Q: What does hybrid DFT (HSE06) give for BeZnGe2As4 (space group I-42m)?
A: The electron effective mass is 0.13 m_e.

Task: estimate the HISS result for SiC (space group P3m1) (uniaxially strained by +3% along [11-20]).
Answer: calculated smallest direct gap 4.391 eV, energy relative to the unstrained cell 14.27 meV/atom and uniaxial stress, positive in tension 14.75 GPa
Experiment gives unstrained SiC (cubic, F-43m) a smallest direct gap of 6.0 eV (300 K).

Task: estimate the WC result for Cs2KAg3C6 (space group C2/m) (remark: doubtful: it includes the strain energy of another functional's geometry).
Answer: energy of mixing from CsAgC2 and KAgC2 in the P4/mmm structure 8.782 meV/atom

Q: What does DFT (PBEsol) give for Si2CGe (space group I-42d) (-0.75% (001) biaxial strain)?
A: The calculated smallest direct gap is 0.461 eV.